Simulation summary

At the DFT (LDA) level, BiSeBr [P21/m] (on the lattice of BiTeBr) shows a lowest zone-center optical phonon frequency (negative if imaginary) of 29.61 1/cm.

According to WC, Mg<sub>6</sub>Bi<sub>2</sub>N [Fm-3m] has a lowest zone-center optical phonon frequency (negative if imaginary) of 69.45 1/cm.

At the PET-MAD-S 1.6 (machine-learned potential) level, ordered Ta<sub>2</sub>W<sub>0.5</sub>Mo<sub>0.5</sub> [P4/mmm] shows a lowest zone-center optical phonon frequency (negative if imaginary) of 69.23 1/cm.

At the HISS+SOC level, Cu3Au-type Pt<sub>3</sub>Sn ((111) plane strained biaxially by -0.5%) shows a lowest zone-center optical phonon frequency (negative if imaginary) of 98.50 1/cm.